{"compound": "adsorbate-free α-Al2O3(0001)", "system": "recoil ejection of Al from the surface, single trajectory, 24.06 eV given to the Al on top of the slab (3 Al-O bonds to the surface), directed 50° off the outward normal along a random unobstructed azimuth, 1.37 nm² lateral cell, 0 K", "method": "r²SCAN molecular dynamics", "magnetic moment from the spin density inside the Al's atomic spheres at a simulation time of 6.42 fs [μ_B]": 0.00, "magnetic moment from the spin density inside the Al's atomic spheres at a simulation time of 11.98 fs [μ_B]": 0.24, "magnetic moment from the spin density inside the Al's atomic spheres at a simulation time of 18.84 fs [μ_B]": 0.16, "magnetic moment from the spin density inside the Al's atomic spheres at a simulation time of 26.41 fs [μ_B]": 0.00, "magnetic moment from the spin density inside the Al's atomic spheres at a simulation time of 35.58 fs [μ_B]": 0.00, "magnetic moment from the spin density inside the Al's atomic spheres at a simulation time of 45.47 fs [μ_B]": 0.00}